ZrTeH$_{2}$ in R3m, no. 160 by PBEsol → volume 13.7 Å3/atom
H$_{2}$InBr$_{5}$ in P1, no. 1 by r²SCAN+D4 → formation energy from the elements -0.75 eV per atom